According to DFT-LDA, trigonal Re4S3Se5 (space group P3m1, #156) has a density of states within about 0.4 eV of the Fermi energy of 0.673 states/eV per atom.
At the GGA-PBEsol level, trigonal Sn4Pb9Si3 (space group P3m1, #156) shows a density of states within about 0.4 eV of the Fermi energy of 0.333 states/eV per atom.
At the GGA-PBEsol level, Hf3CN2 (space group P2/m) (+3% biaxial strain in the (100) plane) shows a density of states within about 0.4 eV of the Fermi energy of 0.267 states/eV per atom, an elastic strain energy of 35.81 meV atom⁻¹ and a mean in-plane stress (negative in compression) of 15.66 GPa.
At the r2SCAN meta-GGA level, trigonal HfNb2Mo3N6 (space group P3m1, #156) ([1-100] axis strained uniaxially by -3%) shows a density of states within about 0.4 eV of the Fermi energy of 0.366 states/eV per atom, an elastic strain energy of 12.56 meV atom⁻¹ and a longitudinal stress in uniaxial tension (+) or compression (−) of -13.35 GPa.